compound, space group, case, theory, result
GaIn2P3, "I-4m2, no. 119", -, LDA, average volume per atom 23.1 Å³ per atom
Cd3S2Se, "C2/m, no. 12", "-3.6% biaxial strain in the (001) plane, other dimensions held", PBEsol, strain-induced change in total energy 33.60 meV per atom; ⟨σ_∥⟩ (tension positive) -7.603 GPa
Ti2SrGeO6, "P4/mmm, no. 123", on the lattice of SrTi2SnO6, HSE06, calculated band gap E_g 3.39 eV
Mo4NbEr, "F-43m, no. 216", -1% uniaxial strain along [110], PBEsol, density of electronic states g(E) within roughly 0.2 eV on either side of the Fermi level 3.187 states/eV per atom; electron spin polarization in an energy window around E_F -82.25 %; highest spin magnetic moment among all atomic sites 2.616 μB; strain-induced change in total energy 64.58 meV per atom; uniaxial stress (tension positive) -1.166 GPa